Calculations on Ru2CoAl4 (space group R-3m) (+2% uniaxial strain along [11-20]) with PET-OMat-S (machine-learned potential) yield a strain energy per atom of 3.322 meV atom⁻¹ and an axial stress under uniaxial loading (tensile positive) of 3.727 GPa.

With PET-OMat-S (machine-learned potential), we obtain for ScNi2P2 (space group I4/mmm) a formation enthalpy of -1.0 eV/atom.

Calculations on CoB (space group Pnma) (+1.6% biaxial strain in the (001) plane, other dimensions held) with PBEsol+DMFT yield a highest long-lived on-site d-electron moment in the paramagnetic (PM) phase of 0.091 μ_B, a largest instantaneous d-electron local moment of 1.414 μ_B and a quasiparticle mass enhancement factor m*/mb of 1.296.

With GFN1-xTB (tight binding), we obtain for Al3P2As (space group C222) a bulk modulus K of 69 GPa.

Experimentally, unstrained WS2 (P63/mmc) has a density of 7.4 g/cm³. Experimentally, unstrained WS2 (tungstenite, P63/mmc) has a = 3.154, c = 12.362 Å. Calculations on tungstenite (tungsten disulphide) (space group P63/mmc) (under uniaxial strain of +2% in the [11-20] direction) with r2SCAN+D3(BJ) yield an a-axis lattice constant of 3.174 Å, a c of 12.36 Å, a density of 7.546 g/cm³, an average nearest-neighbour interatomic distance of 2.399 Å, a shortest center-to-vertex distance in the S coordination polyhedron of 2.399 Å and a longest S bond length in the first coordination shell of 2.416 Å.

With hybrid DFT (HSE06), we obtain for TiWPtAl3 (space group Amm2) (-2% uniaxial strain along [010]) an electronic density of states near the Fermi level (within about 0.2 eV) of 0.194 states/eV per atom, a strain energy per atom of 2.815 meV atom⁻¹ and an axial stress under uniaxial loading (tensile positive) of -3.140 GPa.

With DFT-PBEsol, we obtain for CdAl2O4 (space group P-42m) a conduction-band effective mass of 0.33 mₑ.

Calculations on CTe2 (carbon ditelluride) (space group Pa-3) with r2SCAN+D3(BJ) yield a softest optical mode frequency at q = 0 (negative if unstable) of 17.87 1/cm.